DFT results

[r2SCAN] ytterbium ruthenium rhodium germanide (YbRuRhGe2) (I-4m2, no. 119): magnitude of the Yb spin magnetic moment with spin-orbit coupling = 0.18 Bohr magnetons, total spin magnetization with SOC = 0.19 μB per formula unit